Formula; Case; Functional; Remark; Result
surface reaction CH2C(O)CHC(CH2)O_ads → CH2C(O)CHC(CH)O_ads + H_ads on Rh(111) with 3.0 × 10¹⁴ cm⁻² of preadsorbed I; 1.01 nm² cell; rev-vdW-DF2; not checked against measurements; ΔE_rxn (species adsorbed separately) 0.41 eV
a-Al2O3 slab with 7.2 surface OH per nm²; reaction O-H* + SnCl4 → O-SnCl3* + HCl, 1.11 nm² cell; HSE06-D3(BJ)//r²SCAN+rVV10; "not checked against measurements; one patch of a glass that a learned potential made; other bonds change too; the slab has a lower form"; reaction energy to the fully separated products, referenced to the separated reactants -0.45 eV
amorphous WO3 with 4.1 OH per nm² (a model of tungsten's native oxide); reaction OH* + aniline → NHPh* + H2O, 1.46 nm² cell; rev-vdW-DF2//r²SCAN+rVV10; "not checked against measurements; one patch of a glass that a learned potential made"; "reaction energy to the fully separated products, referenced to the separated reactants 0.01 eV; overall reaction energy, separated reactants to separated products (annealed surface) -0.08 eV"
reaction SiCH3* → CH3* + Si* on Si-terminated TiSi(210) (axes b < c < a); -; rev-vdW-DF2; not checked against measurements; ΔE_rxn (species adsorbed separately) 0.26 eV
amorphous carbon-doped silicon oxide (SiCOH) with a methyl/Si molar ratio of one third (represented by Si30C10O55H30); reaction Si-CH3 + H2O → Si-OH + CH4 of one molecule with one Si-CH3 bond, at one 1.83 Å bond picked as typical, with the attacked Si bonded to O at 1.61, O at 1.62, O at 1.64 and C at 1.83 Å, and the leaving C to 3 H and 1 Si at angles of 110°, 111° and 112° to the bond; PBE0-D3(BJ) on r²SCAN+rVV10 geometries; "the same calculation in r2SCAN+rVV10 missed its lab check on reaction energies; the glass is a bond-switching model"; E(reacted glass) + E(gas-phase by-product) − E(pristine glass) − E(gas-phase reactant) -1.02 eV
the reaction cyclo[CCCH(O)CCHCH]* → CCHCHCCCHO* on Mo(111); -; optB88-vdW//rev-vdW-DF2; not checked against measurements; ΔE_rxn (species adsorbed separately) -1.19 eV
clean (100) surface of TiN; "reaction [C6H13S]* + MoO2Cl2 → Cl* + [C6H13S]MoO2Cl at a full inhibitor layer of hexanethiol (bound by HexSH → C6H13S* + ½ H2; 5.6 per nm²), less one molecule per cell,, 1.78 nm² cell"; optB88-vdW//r²SCAN+rVV10; "not checked against measurements; its electronic state is in doubt"; energy of the adsorbed products relative to the separated reactants -0.90 eV
TaNI3* + H* → TaNI2* + HI* on the N-terminated ε-TaN(10-11) surface; -; r²SCAN+rVV10//rev-vdW-DF2; this method puts whole depositions too far uphill; ΔE_rxn (species adsorbed separately) 1.88 eV
CHCC(ads) → CCC(ads) + H(ads) on CoAl(110) with mixed Al/Co termination; -; optB88-vdW//rev-vdW-DF2; "not checked against measurements; the program warned about an electronic state"; ΔE_rxn (species adsorbed separately) -0.05 eV
the reaction C2* → 2 C* on Ru(0001); -; optB88-vdW//rev-vdW-DF2; not checked against measurements; ΔE_rxn (species adsorbed separately) -0.73 eV
the reaction cyclo[C(CH2CH3)(SiCl2)CHCHCHCH]* → cyclo[C(CH2CH3)(SiCl)CHCHCHCH]* + Cl* on Ni/Si-terminated NiSi(111); -; r²SCAN+rVV10//rev-vdW-DF2; "not checked against measurements; the surface itself rearranges"; ΔE_rxn (species adsorbed separately) -0.68 eV
Si(100) (2×1) reconstructed surface with every dimer atom capped by one H; reaction SiH4 → SiH3* + H* (opening one of the surface's Si-Si bonds), 1.18 nm² cell; optB88-vdW//r²SCAN+rVV10; not checked against measurements; energy of the adsorbed products relative to the separated reactants -0.30 eV